DFT results

Formula	Symmetry	System	Method	Remark	Result
boron nitride (BN)	F-43m	antisite B on the N sublattice, defect charge +3, electron spin 1/2, point symmetry ~C1	PBEsol on HSE06 geometries	this charge is never the stable one	sum of B atomic spin populations 0.71 electrons; sum of N atomic spin populations 0.29 electrons
HfSiO4	I41/amd	B on Si's site next to P on Si's site, charge +1, spin 1/2, about Cs symmetry	HSE06	-	sum of B atomic spin populations -0.01 electrons; sum of Hf atomic spin populations -0.02 electrons; sum of O atomic spin populations 1.03 electrons; sum of P atomic spin populations 0.00 electrons; sum of Si atomic spin populations 0.00 electrons
4H-silicon carbide	P6_3mc	B-Mg pair (B_Si–Mg_Si), kk configuration on the Si sublattice in 4H, -2 charge state, total spin 1/2, near-C1 symmetry	r2SCAN on HSE06 geometries	-	sum of B atomic spin populations -0.01 electrons; sum of C atomic spin populations 0.91 electrons; sum of Mg atomic spin populations 0.06 electrons; sum of Si atomic spin populations 0.04 electrons